DFT results

[rev-vdW-DF2] clean Co(0001) single-crystal surface, ordered monolayer of the alcohol C12H26O (R-OH → RO* + ½ H2, R = dodecyl), 4.76 molecules per nm², 1 per cell (remark: not checked against measurements): energy change per molecule on reaction of the gas with the uncoated surface (negative if energy is released) = -1.73 eV, grafting energy per unit area from the vapour onto the ungrafted surface (negative = favourable) = -8.3 eV/nm², work function Φ of the uncoated substrate = 5.23 eV
[LAK on r²SCAN geometries] amorphous mixed oxide of indium, gallium and zinc in the atomic proportions 2:1:3, O atom (bonded to 2 In and 2 Zn at 1.99 to 2.23 Å), defect-free, quenched sample 5 (remark: such values missed their lab check; a learned potential made the glass): C_Q(¹⁷O) = 2.39 MHz
[r²SCAN+rVV10] near-interface Ge dangling bond with three Ge back-bonds at Al₂O₃/Ge(001), 0.7 Å into the Ge from interface 1, the upper (001) face of Ge against Al2O3, total charge 0, reaction: Ge-H + H′2 → Ge-H′ + HH′ (remark: one path at one site in one model; an end point may not be fully relaxed; more than one step, with one saddle converged; the path dips below its start; HSE06 and r2SCAN have different tops; not checked against measurements): energy barrier from the initial state to the transition state = 0.87 eV
[PBE0-D3(BJ)/SMD//B3LYP-D4] wet-etch step cleaving the Si-H bond of Si(GeH₃)₃-H (SiGe cluster model) with HF₂⁻ and NH₄⁺ in water, 3 further explicit waters, etchant at 1 mol/L, its parts already together, associative path (remark: this method missed its lab check): Gibbs free energy of association of the separated reactants into the reactant complex at 25 °C = 24.2 kJ/mol, Gibbs free energy change for forming the intermediate adduct from the separated reactants at 25 °C = 67.5 kJ/mol, ΔG_TS2 (Si-H breaking + H transfer, T = 25 °C, relative to the free reactants) = 87.1 kJ/mol, Gibbs free energy change from the separated reactants to the product complex at 25 °C = -11.9 kJ/mol
[HSE06 on r²SCAN geometries] amorphous In-Zn oxide (In:Zn = 1:5), O atom (bonded to 1 In and 3 Zn; 3.37 Å from the defect) at interstitial H (charge -1; as a hydroxyl; nearest metals Zn at 2.5 Å, Zn at 2.6 Å, Zn at 2.6 Å, Zn at 2.7 Å and In at 2.7 Å) (remark: such values missed their lab check; a learned potential made the glass; it may ionize in a larger cell; metals trap two of the electrons, and in HSE06 such forms are almost never as stable as charge +1; includes a lasting rearrangement of the glass): C_Q(¹⁷O) = 4.28 MHz
[rev-vdW-DF2//r²SCAN+rVV10] CuCl(110), ligand transfer Cl* + Zn(CH3)2 → CH3* + ZnCl(CH3), which hands CH3 to a top Cu atom (originally bonded to 3 Cl), 1.60 nm² cell (remark: r2SCAN+rVV10 missed its lab check on barriers; a lower path may exist; the product has a lower form; the whole slab distorted, so it may not be the real surface): highest overall barrier between any state and a later state, with the desorption step counted = 1.17 eV
[HSE06 on r²SCAN+rVV10 geometries] polar Pca2₁ ZrO₂ containing La on 6.25% of cation sites together with compensating O-site vacancies on 1.56% of O sites, (111) film at -2% biaxial strain, one quasi-random Zr30La2O63 cell, uniform polarization reversal with the polar and spacer layers swapping roles: theoretical band gap (at the transition state) = 5.0 eV
[r²SCAN+rVV10//rev-vdW-DF2] reaction Ir(EtCp)(chd)* → Ir(chd)* + (EtCp)* on Ir(211) precovered with 7.7 NH per nm², 1.82 nm² cell, chd: 1,3-cyclohexadiene (remark: the same calculation in rev-vdW-DF2 missed its lab check on clean surfaces' barriers): transition-state energy relative to the gas-phase reactant = -2.27 eV
[DD-RSH-CAM] stibnite Sb₂S₃ (#62), point defect Hᵢ (remark: a lower state may be missing; this method missed its lab check): highest thermodynamically stable charge state = 1 e, lowest stable net charge = -1 e
[PBEsol on HSE06 geometries] MgO (#225), point defect Zn_{Mg}, charge +1, spin 1/2, about D2h symmetry, nucleus: O with 1 Zn at 2.02 Å and 5 Mg at 2.13 to 2.23 Å, with the most spin, mean of 2 alike (remark: not a gapped ground state in this method): ¹⁷O hyperfine coupling (Axx + Ayy + Azz)/3 = -15.5 MHz, ¹⁷O dipolar hyperfine coupling T (A∥ = a_iso + 2T) = -25.6 MHz, quadrupolar coupling constant χ of oxygen-17 = -4.89 MHz, net spin within the atom's Voronoi cell = 0.166 electrons
[DFT-PBEsol] hydroxylated bixbyite-type Y₂O₃(111) (3.1 bridging OH nm⁻²), band of the umbrella of CH3 bonded to Si (3 modes per cell) at the reacting site after the step O-H* + SiMe3(NMe2) → O-SiMe3* + HNMe2, 1.9 nm² cell (remark: not checked against measurements; the product may have lower forms; rough, from few k-points): IR intensity per cell summed over both in-plane directions = 98 km/mol
[r²SCAN+rVV10] bare, unpassivated (001) surface of the monoclinic polymorph of HfO₂, Al atom (bonded to 3 C, and to O of the surface) of intact adsorbed AlMe3, coverage 0.95 per nm² (remark: the surface is metastable, as it has a lower form; at best metastable, as a reacted form is lower): minimum Al–C bond length = 1.95 Å, distance from Al to its farthest bonded C neighbor = 2.14 Å, Al(adsorbate)-O(surface) bond distance = 1.80 Å, Δz above the uppermost heavy atom of the adsorbate-free surface = 1.7 Å